Relaxed structures from a DFT study of gaseous LaCp2(SiH3); name: bis(cyclopentadienyl)(silyl)lanthanum

They can include metastable forms and fragments. An ion may have rearranged or come apart. Learned potentials proposed many of the starting structures.

The neutral form of LaCp2(SiH3) (10 C, 13 H, 1 La and 1 Si atoms, singlet), relaxed in ωB97X-D3(BJ):
25
pbc="F F F"
La -0.409 0.654 0.146
C 0.412 1.899 -2.206
C 0.467 0.51 -2.48
C 1.501 -0.048 -1.685
C 2.095 0.998 -0.932
C 1.421 2.202 -1.253
H -0.262 2.616 -2.679
H -0.161 -0.032 -3.187
H 1.802 -1.097 -1.677
H 2.936 0.896 -0.244
H 1.663 3.194 -0.864
C 0.73 -1.248 1.743
C 0.954 -0.028 2.433
C -0.297 0.433 2.919
C -1.29 -0.501 2.527
C -0.656 -1.543 1.807
H 1.496 -1.868 1.274
H 1.921 0.453 2.59
H -0.459 1.329 3.522
H -2.356 -0.446 2.757
H -1.147 -2.423 1.389
Si -2.335 -1.145 -1.243
H -3.505 -1.703 -0.476
H -1.57 -2.386 -1.632
H -2.95 -0.714 -2.549

The cation of LaCp2(SiH3) (10 C, 13 H, 1 La and 1 Si atoms, charge +1, doublet), relaxed in ωB97X-D3(BJ):
25
pbc="F F F"
La -0.796 0.075 -0.288
C -0.462 -1.539 -2.488
C 0.476 -0.496 -2.677
C 1.474 -0.618 -1.668
C 1.144 -1.733 -0.857
C -0.054 -2.303 -1.361
H -1.323 -1.75 -3.127
H 0.473 0.23 -3.492
H 2.391 -0.031 -1.597
H 1.738 -2.117 -0.026
H -0.542 -3.204 -0.982
C 0.355 0.421 2.151
C -0.669 1.408 2.12
C -1.92 0.743 2.14
C -1.673 -0.655 2.19
C -0.268 -0.853 2.199
H 1.429 0.609 2.203
H -0.521 2.489 2.149
H -2.901 1.223 2.171
H -2.43 -1.439 2.264
H 0.243 -1.813 2.279
Si 1.053 2.558 -0.695
H 1.912 2.711 -1.886
H -0.404 2.542 -1.102
H 1.277 3.543 0.383

The anion of LaCp2(SiH3) (10 C, 13 H, 1 La and 1 Si atoms, charge -1, doublet), relaxed in ωB97X-D3(BJ):
25
pbc="F F F"
La 0.397 -0.756 -0.144
C 1.154 0.149 -2.721
C 2.242 0.49 -1.88
C 1.8 1.494 -0.981
C 0.439 1.774 -1.273
C 0.043 0.948 -2.354
H 1.166 -0.61 -3.506
H 3.239 0.046 -1.912
H 2.402 1.971 -0.205
H -0.193 2.502 -0.761
H -0.947 0.923 -2.813
C 1.029 0.233 2.376
C -0.277 0.722 2.105
C -1.174 -0.374 2.156
C -0.423 -1.539 2.449
C 0.936 -1.166 2.598
H 1.942 0.831 2.42
H -0.546 1.759 1.898
H -2.251 -0.332 1.982
H -0.822 -2.552 2.531
H 1.764 -1.838 2.825
Si -2.474 -1.177 -1.06
H -3.405 -2.131 -0.335
H -2.805 -1.496 -2.506
H -3.235 0.128 -0.889

The neutral form of LaCp(SiH3) (5 C, 8 H, 1 La and 1 Si atoms, doublet), relaxed in ωB97X-D3(BJ):
15
pbc="F F F"
La 1.352 -0.649 0.927
C -0.013 1.491 -0.064
C 1.312 1.672 -0.531
C 1.592 0.644 -1.466
C 0.438 -0.175 -1.58
C -0.557 0.353 -0.714
H -0.532 2.124 0.657
H 1.99 2.475 -0.234
H 2.523 0.517 -2.023
H 0.322 -1.033 -2.243
H -1.573 -0.025 -0.599
Si -1.272 -1.705 1.854
H -1.993 -2.468 0.775
H -1.353 -2.624 3.045
H -2.234 -0.599 2.198

The cation of LaCp(SiH3) (5 C, 8 H, 1 La and 1 Si atoms, charge +1, singlet), relaxed in ωB97X-D3(BJ):
15
pbc="F F F"
La 1.159 0.524 0.575
C -0.829 -0.21 -1.053
C -0.621 1.166 -1.336
C -1.033 1.919 -0.203
C -1.489 1.008 0.783
C -1.358 -0.308 0.263
H -0.654 -1.04 -1.738
H -0.257 1.575 -2.282
H -1.045 3.009 -0.126
H -1.913 1.274 1.755
H -1.662 -1.23 0.762
Si 2.373 -1.833 0.116
H 1.186 -1.769 1.144
H 3.185 -0.899 1.067
H 2.959 -3.186 0.275

The anion of LaCp(SiH3) (5 C, 8 H, 1 La and 1 Si atoms, charge -1, singlet), relaxed in ωB97X-D3(BJ):
15
pbc="F F F"
La 1.471 -0.87 0.653
C 1.578 1.022 -1.34
C 0.494 0.174 -1.698
C -0.555 0.4 -0.767
C -0.117 1.377 0.161
C 1.197 1.766 -0.195
H 2.538 1.087 -1.858
H 0.463 -0.506 -2.55
H -1.527 -0.096 -0.761
H -0.688 1.746 1.014
H 1.812 2.497 0.333
Si -1.185 -2.004 1.632
H -2.036 -2.58 0.516
H -1.328 -3.078 2.689
H -2.116 -0.935 2.172
